Computed values

According to HSE06, Ti_Al in rhombohedral perovskite lanthanum aluminate has a nearest-neighbor Ti-O distance (charge state +1) of 1.93 angstrom, an off-center distance of the Ti dopant, charge state +1 of 0.00 angstrom, a nearest-neighbor Ti-O distance (charge state 0) of 1.97 angstrom, an off-center distance of the Ti dopant, charge state 0 of 0.00 angstrom, a nearest-neighbor Ti-O distance (charge state -1) of 2.03 angstrom and an off-center distance of the Ti dopant, charge state -1 of 0.00 angstrom.

According to HSE06, interstitial Ti in rutile GeO2 (P42/mnm) has a nearest-neighbor Ti-O distance (charge state +4) of 1.77 angstrom and a nearest-neighbor Ti-O distance (charge state +2) of 1.83 angstrom.